Formula & Symmetry & Method & Result \\
\hline
FeSn$_{3}$Ge$_{8}$Te$_{12}$ & P1 & r2SCAN+rVV10 & net magnetic moment 0.0 μB per atom \\
Ca$_{4}$CoO$_{6}$ & R$\bar{3}$c & DFT-r2SCAN & elongation of the equilibrium shape 1.395; flatness of the equilibrium shape 1; share of the equilibrium shape on its main form of face 42 %; mean surface energy of the equilibrium shape 1.19 J/m²; formation energy of a 5 nm particle -2.559 eV per atom; sphericity of the equilibrium shape 0.94 \\
Ca$_{2}$HfO$_{4}$(010) slab & Pbca & DFT-r2SCAN & surface energy 1.2 J/m² \\
Hf(CN$_{2}$)$_{2}$ & Pbcn & DFT-HSE06 & formation energy -0.5 eV per atom \\